Calculated properties

[RPBE] single Mg adatom at a close-packed step of Ag(100): step attachment energy at the ascending step edge, relative to the terrace (negative if bound to the step) = -0.289 eV
[RPBE] a single Ru adatom at a close-packed step of Pt(100): step attachment energy at the ascending step edge, relative to the terrace (negative if bound to the step) = -0.156 eV